Simulation summary

With r2SCAN, we obtain for hexagonal SrIn$_{2}$ (space group P6$_{3}$/mmc) an atomic volume of 29.8 Å3/atom.